Computed values

| Compound | System | Method | Remark | Result |
|---|---|---|---|---|
| polar Pca2₁ phase of Hf₀.₅Zr₀.₅O₂ with 12.5 cat.% Ce | ε = 0% (biaxial), (111) film, Hf₁₄Zr₁₄Ce₄O₆₄ SQS supercell, uniform P reversal, oxygen moving across the cation planes via a Pbcm structure | HSE06 on r²SCAN+rVV10 geometries | - | calculated Eg (at the transition state) 3.83 eV |
| (110) superlattice composed of the perovskites CaTiO₃ and CaZrO₃ | fully relaxed P21/c cell, repeat of 1 + 1 cation layers | LDA | not checked against measurements | calculated Eg 3.29 eV |